Calculated properties

LuScO3 (P63/mmc), (11-20) surface, 3.5 Å film | HSE06 hybrid DFT | ionisation energy: 6.57 eV